## grossite (calcium dialuminate)
r2SCAN results
remark: without LO-TO splitting
top optical phonon: 945 cm-1